Calculated properties

According to rev-vdW-DF2, orthorhombic GeTe₅ (Cmcm) (remark: doubtful) has a mean density of states in a window of roughly ±0.4 eV centred on E_F of 0.481 states/eV per atom.
According to hybrid DFT (HSE06), orthorhombic FeWV₆ (Amm2) has a computed band-gap energy of 0.00 eV.
At the hybrid DFT (HSE06) level, monoclinic HfAg₂S₂Se (C2/m) (uniaxial strain ∥ [010]: -1%) shows a distance from Se to its farthest first-shell neighbor of 3.119 Å and a ⟨ε_⊥⟩ of 0.328 %.
At the hybrid DFT (HSE06) level, Mg3Nb2S8 (C2/m) shows a mass per unit volume of 2.986 g/cm3, an average nearest-neighbor distance of 2.342 Å, an a of 12.62 Å, a unit-cell edge length b of 7.519 Å, a length of lattice vector c of 6.426 Å and a β angle of the conventional unit cell of 109.9 °.
According to DFT (r2SCAN), triclinic C₁₀H₆Cl₂N₂S₂ (P1̄) (under 1 GPa) (remark: doubtful) has a direction-averaged hole mass m_h (harmonic mean) of 5.657 m_e.
According to DFT (r2SCAN), orthorhombic HMnOI (Pmc2₁) (under biaxial strain of -1% in the (010) plane) has a direction-averaged hole mass m_h (harmonic mean) of 0.529 m_e, a maximum site-projected spin moment of 4.521 Bohr magnetons, an elastic strain energy of 0.989 meV atom⁻¹ and a ⟨σ_∥⟩ (tension positive) of -0.740 GPa.
At the DFT (r2SCAN) level, hexagonal ReMoTe₄ (P6̄m2) shows a spin polarization ratio near the Fermi energy of 79.20 % and a maximum site-projected spin moment of 1.012 Bohr magnetons.
According to DFT (PBEsol), orthorhombic Cu₂BaSe₂ (under biaxial strain of -1.5% in the (001) plane) has a strong-absorption onset (α = 10 μm⁻¹) of 1.718 eV, a reflectance at 589 nm of 36.14 %, a RI at 589 nm of 3.800, an extinction coefficient at 589 nm of 0.871, a RI at 193 nm of 2.233 and an extinction coefficient at 193 nm of 2.107.
At the DFT (PBEsol) level, trigonal HgSiSe (P3m1) (under 2 GPa) shows a mean density of states in a window of roughly ±0.2 eV centred on E_F of 0.302 states/eV per atom and an average Fermi velocity of 8.528 10⁵ m/s.
At the MN15-L level, MnP-type SnPd shows a computed band-gap energy of 0.00 eV. Measurements on it find a band gap of 0 eV (B31, a metal, no gap).
At the DFT (PBEsol) level, triclinic In₄K₄As₃P (P1) shows a volume per atom of 29.9 Å3/atom.
According to SevenNet-0 (machine-learned potential), Ir3AgCu4 (Cm) has a formation energy per atom of 0.20 eV atom⁻¹.
At the HSE03 level, orthorhombic FeErC₂ (Amm2) (remark: doubtful) shows a volume per atom of 12.3 Å3/atom.
At the DFT (PBEsol) level, orthorhombic PdCo₂SiO₄ (Fmm2) (under biaxial strain of +1.5% in the (001) plane) shows a maximum site-projected spin moment of 2.267 Bohr magnetons, an elastic strain energy of 1.799 meV atom⁻¹ and a ⟨σ_∥⟩ (tension positive) of 1.726 GPa.
According to rVV10, monoclinic Si₆H₂₂N₂O₆P₂ (P2₁/c) has a lowest q = 0 optical phonon frequency ν_opt (minus sign if imaginary) of 29.53 cm-1.
At the r2SCAN+rVV10 level, Sn6SSeTe4 (Cm) shows a computed smallest direct gap of 0.208 eV.
At the DFT (PBEsol) level, Fe5Pt3 (I-4m2) (at 3 GPa) shows a mean density of states in a window of roughly ±0.2 eV centred on E_F of 1.029 states/eV per atom, a spin polarization ratio near the Fermi energy of -25.37 % and a maximum site-projected spin moment of 2.839 Bohr magnetons.
According to DFT (PBEsol), LiFeHfZrO6 (R3) has a formation energy per atom of -2.69 eV atom⁻¹.
According to rev-vdW-DF2, ScAs3Se4Te2 (Cm) has a volume per atom of 25.6 Å3/atom.
At the SCAN level, orthorhombic AlCuAgNi (Pmmm) shows a mean density of states in a window of roughly ±0.2 eV centred on E_F of 0.408 states/eV per atom and an average Fermi velocity of 6.131 10⁵ m/s.
According to r2SCAN-L, ZrTa2SiC4 (P3m1) has a mean density of states in a window of roughly ±0.2 eV centred on E_F of 0.616 states/eV per atom.
According to PET-OMat-S (machine-learned potential), cubic Tl₃Pu (Pm3̄m) has a formation energy per atom of -0.06 eV atom⁻¹.
At the MGGAC level, cubic FeAlCa₆O₂ (Fm3̄m) shows a mean density of states in a window of roughly ±0.2 eV centred on E_F of 0.384 states/eV per atom, a spin polarization ratio near the Fermi energy of 70.30 % and a maximum site-projected spin moment of 3.156 Bohr magnetons.
At the PET-OMAD-S (machine-learned potential) level, triclinic V₂GaScO₈ (P1̄) shows an incompressibility of 127 GPa.